Ba2AuO2I (C2/m) by r2SCAN+rVV10 => theoretical E_gap 2.34 eV